Computed values

Task: estimate the SevenNet-l3i5 (machine-learned potential) result for CsSnClIBr [Pmmm] (1 + 1 superlattice).
Answer: volume 41 Å³/atom

Q: What does GGA-PBEsol give for CoPd [P-6m2] (3 + 3 superlattice)?
A: The net moment is 1.0 μB/atom.
In experiments on CoPd (Fm-3m), the saturation moment per atom is 1.16 μB (extrapolated to 0 K and infinite field, magnetic induction).